Calculated properties

Q: What does r2SCAN+U+rVV10 give for CaCuSe4O10 (space group P-1)?
A: The net spin moment is 0.00 μB per atom.

Q: What does DFT-PBEsol give for Ca4Al6O13 (space group I-43m)?
A: The net spin moment is 0.00 μB per atom.

Q: What does DFT-r2SCAN give for Mg3KSbTe2 (space group P6_3/mmc)?
A: The net spin moment is 0.00 μB per atom.

Task: estimate the DFT-r2SCAN result for W3P (space group P4/nmm).
Answer: net spin moment 0.00 μB per atom